Q: What does r2SCAN+rVV10 give for RbSn₂Tl₂ [I4/mmm]?
A: The compression modulus is 32 GPa.

Q: What does r2SCAN meta-GGA give for O₆RaSb₂ [Cmcm]?
A: The compression modulus is 135 GPa.

Task: estimate the r2SCAN meta-GGA result for NaO₂Tb [I4₁/amd].
Answer: compression modulus 107 GPa

Q: What does r2SCAN meta-GGA give for CSiV₂ [P6₃/mmc]?
A: The compression modulus is 220 GPa.

Task: estimate the r2SCAN+U result for FeMoO₇Sr₃ [I4mm].
Answer: compression modulus 129 GPa

Q: What does r2SCAN meta-GGA give for Zr4Cu2In5 [P2/m]?
A: The compression modulus is 99 GPa.

Task: estimate the r2SCAN+rVV10 result for Ba₃Ge₂Sb₄ [P2₁/c].
Answer: compression modulus 35 GPa

Q: What does r2SCAN meta-GGA give for LaRh2GeP [P4/nmm]?
A: The compression modulus is 155 GPa.